First-principles data

compound; case; theory; alloy formation energy referenced to the corresponding ZrSnN2Cl2 and HfSnN2Cl2 sheets [meV per atom]
HfZrSn2N4Cl4; sheet; PET-OMat-S (machine-learned potential); 0.296